InGaZnO4 (amorphous, low density, 4.75 g/cm³), Ga atom (bonded to 4 O; 3.33 Å from the defect) at an O vacancy (charge 0; the missing O was bonded to 2 In, 1 Ga and 1 Zn; nearest metals Zn at 1.8 Å, Ga at 1.9 Å, In at 2.6 Å, In at 2.6 Å and Ga at 3.3 Å) by r²SCAN (remark: such values missed their lab check; a learned potential made the glass) -> quadrupole coupling C_Q of ⁷¹Ga -20.7 MHz, field-gradient asymmetry η 0.22